Formula & System & Theory & Remark & Result \\
\hline
amorphous Al2O3 with 7.2 OH per nm² & reaction Ru(tmm)(CO)3 → Ru(tmm)(CO)2* + CO (Ru(tmm)(CO)3 = tricarbonyl(trimethylenemethane)ruthenium) at a full inhibitor layer of bis(dimethylamino)dimethylsilane (bound by SiMe2(NMe2)2 + H* → SiC4H12N* + C2H7N; 1.8 per nm²), less one molecule per cell,, 1.11 nm² cell, gas at 10 Pa & transition-state theory on ωB97M-V//r²SCAN+rVV10 & not checked against measurements; an unconfirmed saddle; one patch of a glass that a learned potential made; the slab has a lower form; with estimated vibrations & Arrhenius activation energy of the reaction from the adsorbed state (250 °C) 1.67 eV; log10 of the rate constant of the reaction from the adsorbed state in s⁻¹ (250 °C) -2.7; log10 of the reverse rate constant in s⁻¹ (250 °C) 3.5; log10 of the reaction probability per collision (250 °C) -12.9 \\
amorphous HfO2 with 6.7 OH per nm² & reaction [CH3S]* + HfCp(NMe2)3 → NMe2* + [CH3S]Hf(C5H5)(NMe2)2 (HfCp(NMe2)3 = (cyclopentadienyl)tris(dimethylamido)hafnium) at a full inhibitor layer of methanethiol (bound by MeSH + OH* → CH3S* + H2O; 3.3 per nm²), 1.19 nm² cell, gas at 10 Pa & transition-state theory on r²SCAN+rVV10 & not checked against measurements; from a constrained structure, not a true saddle; one patch of a glass that a learned potential made; the true top may be higher; with estimated vibrations & Arrhenius activation energy of the reaction from the adsorbed state (250 °C) 0.58 eV; log10 of the prefactor of the reaction from the adsorbed state in s⁻¹ (250 °C) 8.1; log10 of the rate constant of the reaction from the adsorbed state in s⁻¹ (250 °C) 2.5; log10 of the reverse rate constant in s⁻¹ (250 °C) 8.0; log10 of the reaction probability per collision (250 °C) -7.8 \\
a-SiO2 with an OH site density of 4.1 sites/nm² & reaction O-H* + WCl5 → O-WCl4* + HCl at a full inhibitor layer of (dimethylamino)trimethylsilane (bound by SiMe3(NMe2) + H* → SiC3H9* + C2H7N; 2.8 per nm²), less one molecule per cell,, 1.45 nm² periodic slab, gas held at 10 Pa & transition-state theory on r²SCAN+rVV10 & not checked against measurements; from a constrained structure, not a true saddle; one patch of a glass that a learned potential made; the slab has a lower form; with estimated vibrations & Arrhenius activation energy of the reaction from the adsorbed state (400 °C) 0.67 eV; log10 of the prefactor of the reaction from the adsorbed state in s⁻¹ (400 °C) 13.2; log10 of the rate constant of the reaction from the adsorbed state in s⁻¹ (400 °C) 8.2; log10 of the reverse rate constant in s⁻¹ (400 °C) 10.2; log10 of the reaction probability per collision (400 °C) -3.2 \\
amorphous Si3N4 with 4.3 NH2 and 4.3 NH per nm² & reaction Ru(tmm)(CO)3 → Ru(tmm)(CO)2* + CO (Ru(tmm)(CO)3 = tricarbonyl(trimethylenemethane)ruthenium) at a full inhibitor layer of butylamine (bound by BuNH2 → C4H11N*; 1.7 per nm²), less one molecule per cell,, 1.16 nm² cell, gas at 10 Pa & transition-state theory on optB88-vdW//r²SCAN+rVV10 & not checked against measurements; a lower path may exist; an unconfirmed saddle; its edge-sharing tetrahedra may be unusually reactive; one patch of a glass that a learned potential made; other bonds change too; the slab has a lower form; the top may be a constrained point on the way into the layer; with estimated vibrations & Arrhenius activation energy of the reaction from the adsorbed state (250 °C) 1.49 eV; log10 of the rate constant of the reaction from the adsorbed state in s⁻¹ (250 °C) -1.0; log10 of the reverse rate constant in s⁻¹ (250 °C) 5.5; log10 of the reaction probability per collision (250 °C) -11.0 \\
clean W(110) surface & reaction C6H6N* + H2 → aniline + H* at a full inhibitor layer of aniline (bound by aniline → C6H6N* + ½ H2; 2.0 per nm²), 1.48 nm² periodic slab, gas held at 10 Pa & transition-state theory on optB88-vdW//r²SCAN+rVV10 & r2SCAN+rVV10 missed its lab check on layers' densities and losses; a barrierless path may exist; includes a rearrangement of the surface; the adsorbed molecule has a nearly broken bond; the saddle covers only part of the step & Arrhenius activation energy of the reaction from the adsorbed state (250 °C) 0.17 eV; log10 of the rate constant of the reaction from the adsorbed state in s⁻¹ (250 °C) 11.3 \\
clean TiN (100) facet & reaction [C4H10N]* + Ru(tmm)(CO)3 → [C4H10N]Ru(tmm)(CO)2* + CO (Ru(tmm)(CO)3 = tricarbonyl(trimethylenemethane)ruthenium) at a full inhibitor layer of butylamine (bound by BuNH2 → C4H10N* + ½ H2; 5.6 per nm²), 1.78 nm² periodic slab, gas held at 10 Pa & transition-state theory on r²SCAN+rVV10 & not checked against measurements; from a constrained structure, not a true saddle; its electronic state is in doubt; with estimated vibrations & Arrhenius activation energy of the reaction from the adsorbed state (250 °C) 3.58 eV; log10 of the prefactor of the reaction from the adsorbed state in s⁻¹ (250 °C) 11.3; log10 of the rate constant of the reaction from the adsorbed state in s⁻¹ (250 °C) -23.2 \\
(2×2)-O/Ru(0001) with 1/4 ML of O at hcp sites & reaction Ru(tmm)(CO)3 → Ru(tmm)(CO)2* + CO* (Ru(tmm)(CO)3 = tricarbonyl(trimethylenemethane)ruthenium), 1.01 nm² periodic slab, gas held at 10 Pa & transition-state theory on rev-vdW-DF2//r²SCAN+rVV10 & this method missed its lab check on sticking probabilities & Arrhenius activation energy of the reaction from the adsorbed state (250 °C) 0.43 eV; log10 of the rate constant of the reaction from the adsorbed state in s⁻¹ (250 °C) 9.0; log10 of the reverse rate constant in s⁻¹ (250 °C) 7.4; log10 of the forward rate per site in s⁻¹, ignoring the reverse reaction (250 °C) 4.2 \\
clean Cu(111) surface & reaction Cu(hfac)2 → Cu(hfac)* + hfac* (Cu(hfac)2 = bis(hexafluoroacetylacetonato)copper), 1.48 nm² periodic slab, gas held at 10 Pa & transition-state theory on rev-vdW-DF2//r²SCAN+rVV10 & this method missed its lab check on sticking probabilities; a lower, reacted state exists; the adsorbed molecule has a nearly broken bond & Arrhenius activation energy of the reaction from the adsorbed state (250 °C) 0.03 eV; log10 of the rate constant of the reaction from the adsorbed state in s⁻¹ (250 °C) 11.5; log10 of the forward rate per site in s⁻¹, ignoring the reverse reaction (250 °C) 4.0 \\
bare Pt(111) & reaction HfCl4 → HfCl3* + Cl* at a full inhibitor layer of 3-hexyne (bound by hexyne → C6H9* + ½ H2; 3.0 per nm²), less one molecule per cell,, 1.67 nm² cell, gas at 10 Pa & transition-state theory on r²SCAN+rVV10 & not checked against measurements; with estimated vibrations & Arrhenius activation energy of the reaction from the adsorbed state (250 °C) 0.52 eV; log10 of the prefactor of the reaction from the adsorbed state in s⁻¹ (250 °C) 13.1; log10 of the rate constant of the reaction from the adsorbed state in s⁻¹ (250 °C) 8.1; log10 of the reverse rate constant in s⁻¹ (250 °C) 11.2; log10 of the forward rate per site in s⁻¹, ignoring the reverse reaction (250 °C) 4.1 \\
wurtzite-type CoO(0001) surface with a bridging OH coverage of 5.7 nm⁻² (model of the native oxide of Co) & reaction C5H7O2* + H2 → Hacac + H* at a full inhibitor layer of acetylacetone (enol) (bound by Hacac + OH* → C5H7O2* + H2O; 2.8 per nm²), 1.40 nm² periodic slab, gas held at 10 Pa & transition-state theory on HSE06-D3(BJ)//r²SCAN+rVV10 & r2SCAN+rVV10 missed its lab check on layers' densities and losses; a higher saddle may lie on the way & Arrhenius activation energy of the reaction from the adsorbed state (250 °C) 1.27 eV; log10 of the rate constant of the reaction from the adsorbed state in s⁻¹ (250 °C) -0.5; log10 of the reverse rate constant in s⁻¹ (250 °C) 12.8; log10 of the reaction probability per collision (250 °C) -14.4 \\
clean Mo(110) surface & reaction hexyne → C6H9* + H* (by C-H scission; hexyne = 3-hexyne), 1.12 nm² periodic slab, gas held at 10 Pa & transition-state theory on rev-vdW-DF2//r²SCAN+rVV10 & this method missed its lab check on sticking probabilities & Arrhenius activation energy of the reaction from the adsorbed state (250 °C) 0.37 eV; log10 of the rate constant of the reaction from the adsorbed state in s⁻¹ (250 °C) 9.6; log10 of the reverse rate constant in s⁻¹ (250 °C) 8.0; log10 of the reaction probability per collision (250 °C) 0.0 \\